DFT results

r2SCAN+rVV10 run on orthorhombic RbAgI2 [Cmcm] finished: mean Bader charge (Rb) = 0.84 e, mean Bader charge (Ag) = 0.32 e, mean Bader charge (I) = -0.58 e
HSE06 run on monoclinic Na2Co2F7 [C2/m] finished: calculated least direct gap = 2.14 eV
r2SCAN run on Zr3RhPt2ZnAl2 [Amm2] finished: interband ε2 (0.5 eV) = 60, interband ε2 (0.75 eV) = 40, interband ε2 (1 eV) = 20, interband ε2 (1.25 eV) = 17, interband ε2 (1.5 eV) = 21, interband ε2 (2 eV) = 27
r2SCAN+rVV10 run on tetragonal KPb2Br5 [I4/mcm] finished: distance to the next valence band = 0.00 eV
r2SCAN run on tetragonal Ca2CuSn [P4/mmm] finished: interband ε2 (3 eV) = 8.7, interband ε2 (5 eV) = 4.7
r2SCAN run on HfZrCo2Sb2 [Pm] finished: energy above hull = 0.0 meV/atom, cohesive energy = 5.16 eV/atom, density = 9.48 g/cm³, formation energy with spin-orbit coupling = -0.727 eV/atom
r2SCAN run on Ba2NiAgN [P4/mmm] finished: resistivity times mean free path along worst axis = 32.1 ×10⁻¹⁶ Ω m²
r2SCAN run on monoclinic Ca3Zn4Al7 [C2/m] finished: elastic constant (C46) = -2.0 GPa